Calculated properties

* TiAlN2 (I4_1/amd), interstitial He diffusion: PBEsol on rescaled r²SCAN geometries (remark: not checked against measurements) activation energy for migration along [001] neglecting zero-point energy 0.31 eV, ZPE-corrected migration barrier in the [001] direction (ZPE from r2SCAN) 0.26 eV